Computed values

A Si atom (in C2H8NSi; bonded to 2 H and N, and to O of the surface) of the adsorbed product of the step O-SiH(NMe2)2* → O-SiH2(NMe2)* + MeN=CH2 (earlier: SiH(NMe2)3 binds at O-H and loses NMe2 as HNMe2) on (101) surface of α-cristobalite SiO₂ with a single-silanol density of 4.9 nm⁻² (coverage 0.61 per nm²) was studied in PBEsol ΔSCF on r²SCAN+rVV10 geometries (remark: not checked against measurements; the product may have lower forms), where its core-level Si 2p3/2 binding-energy shift (relative to Si bonded to H and 3 N in gaseous SiH(NMe2)3) equals 1.36 eV.